First-principles data

* vacancy-ordered double perovskite Cs2TeBr6 in Fm-3m: r2SCAN meta-GGA electron DOS mass 1.10 m₀, m*e along the lightest axis 0.44 m₀, m*e along the heaviest axis 0.44 m₀, splitting between the lowest and next conduction bands at the conduction band minimum 1.22 eV, hole density-of-states effective mass 7.05 m₀, smallest principal effective mass of holes 1.81 m₀
* FeB-type MnB in Pnma, no. 62: r2SCAN meta-GGA volumetric mass density 6.56 g/cc, E_hull (compound itself excluded from the hull) -81 meV/atom, cohesive energy Ec 5.18 eV/atom, N(EF) 0.19 per eV per atom [observed: density 6.2 g/cm³ (288 K)]
* tetragonal Pd2Mg2Ac in P4/nmm, no. 129: r2SCAN meta-GGA volumetric mass density 7.12 g/cc, E_hull (compound itself excluded from the hull) 75 meV/atom, cohesive energy Ec 3.64 eV/atom, N(EF) 0.53 per eV per atom
* monoclinic CoY2Ge2 in C2/m, no. 12, (20-1) surface plane: PET-MAD (on structures that it relaxed, not DFT) Ea(NH3(g) dissociative adsorption, MLIP//MLIP) 0.00 eV, dissociation barrier of adsorbed NH3 (MLIP, on MLIP-relaxed structures) 0.71 eV
* tetragonal ZnPt2Ni in P4/mmm, no. 123: GGA-PBE ΔHf -0.31 eV/atom
* tetragonal AlMo2B2 in P4/mbm, no. 127, (110) surface plane: PET-MAD E_ads(N2, molecular) (MLIP energies and geometries) -1.57 eV
* orthorhombic NbPSe in Immm, no. 71: r2SCAN+rVV10 shear modulus G 83 GPa, Young's modulus E 208 GPa
* hexagonal Ir2Ba in P6/mmm, no. 191, (0001) surface plane: GGA-PBE WF 1.67 eV
* Al-doped 4H-SiC (10^17.9 cm⁻³) grown at 1750 °C with an anion share of 0.8: HSE06 defect energies in mass action (remark: in holes, at the solubility limit) common logarithm of the doping limit per cubic centimetre 18.52
* orthorhombic Zn3Rb2O4 in Iba2, no. 45: r2SCAN+rVV10 net magnetization 0.00 μB/atom
* orthorhombic PbI2 in Pnnm, no. 58: r2SCAN+rVV10 ΔHf -0.69 eV/atom [observed: PbI2 (CdI2 type, P-3m1): formation enthalpy -41.85 kcal/mol, or -0.6049 eV/atom (298 K)]
* orthorhombic BaGe in Cmcm, no. 63: GGA-PBE volumetric mass density 5.20 g/cc, cohesive energy Ec 3.42 eV/atom, N(EF) 0.31 per eV per atom
* La5Ni2Ir3 in Immm: GGA-PBEsol volumetric mass density 9.85 g/cc, N(EF) 0.57 per eV per atom
* orthorhombic BaLi2O2 in Pnma, no. 62, O vacancy (V_O): the study of a defect (r2SCAN, against HSE06's band edges) defect formation energy E_f (EF at midgap, most favorable chemical potentials) -0.38 eV
* monoclinic Fe2La2Si2C in C2/m, no. 12: r2SCAN meta-GGA volumetric mass density 5.92 g/cc, E_hull (compound itself excluded from the hull) -18 meV/atom, cohesive energy Ec 5.39 eV/atom, N(EF) 0.23 per eV per atom
* monoclinic Al8Re7MoSi8H in Pm, no. 6, non-spin-polarized: r2SCAN meta-GGA volume 13.1 Å³ per atom